## tetragonal rutile tin dioxide
HSE06 results
strength of the strongest infrared line in HSE06: 875 km/mol per formula unit
strength per volume of all the infrared lines in HSE06: 63.36 km/mol per Å³
share of the strongest infrared line in the strength of all, in HSE06: 38 %
highest vibration at Γ, without the longitudinal shift, in HSE06: 775 cm⁻¹
expt.: highest zone-centre phonon = 776 cm⁻¹ (rutile, B2g Raman)